First-principles data

formula & space group & system & functional & remark & result & experiment \\
\hline
InSb & Pa$\bar{3}$ & (001)-oriented surface, 7.9 Å thick film & GGA-PBE & - & electron affinity 3.91 eV & InSb (phase not stated): electron affinity = 4.59 eV (77 K) \\
CdMgS$_{2}$ & P3m1 & - & GGA-PBEsol & - & lattice parameter along the a axis 4.076 angstrom; lattice parameter c 6.578 angstrom & - \\
BiSbTe3 & R3m & sheet, 1 layer & HSE06@PBE & doubtful & electron affinity 4.01 eV & - \\
TaNbMoP3 & P3m1 & neutral P interstitial, under +1% of biaxial strain in the (0001) plane, 24-atom cell & GGA-PBEsol & - & maximum host-atom displacement Δr$_{max}$ 0.255 angstrom & - \\